At the r2SCAN with spin–orbit coupling level, valence-band holes in CaZn₂Sb₂ (space group P-3m1) (remark: The undoped crystal's own electrons and holes change the coefficient by 10 μV/K or more up to 10¹⁹ per cm³ at 300 K, up to 10¹⁹ at 600 K and up to 10²⁰ at 900 K, and the second set's often at heavier doping and lower temperature too. Those values, of which some even have their sign reversed, hang on the overlap, and on giving electrons and holes the same relaxation time. r2SCAN can close a real gap. HSE06 gives these bands a gap of 0.27 eV) shows a thermopower S with 1e+18 carriers/cm³ at 600 K of -77 μV/K, a thermopower S with 1e+19 carriers/cm³ at 600 K of -27 μV/K and a thermopower S with 1e+20 carriers/cm³ at 600 K of 101 μV/K.
At the HSE06 with spin–orbit coupling level, holes in LaBiO2Te (space group I4mm) shows a thermopower S with 1e+18 carriers/cm³ at 600 K of 737 μV/K, a thermopower S with 1e+19 carriers/cm³ at 600 K of 539 μV/K, a thermopower S with 1e+20 carriers/cm³ at 600 K of 341 μV/K and a thermopower S with 1e+21 carriers/cm³ at 600 K of 148 μV/K.